P on Se's site beside P on Se's site in the same plane in free-standing monolayer 2H-WSe2
functional: DFT-HSE06
most stable charge with Fermi level in mid gap: -1 e
highest stable charge: 0.00 e
lowest stable charge: -2 e

W-site Nb next to a S-site Cl in an unsupported 2H-WS2 monolayer
functional: dielectric-dependent range-separated hybrid r2SCAN
most stable charge with Fermi level in mid gap: 0.00 e
highest stable charge: 0.00 e
lowest stable charge: -1 e

S-site Sc in free-standing 2H-MoS2 single layer
functional: dielectric-dependent range-separated hybrid r2SCAN
most stable charge with Fermi level in mid gap: 0.00 e
highest stable charge: 1 e
lowest stable charge: -1 e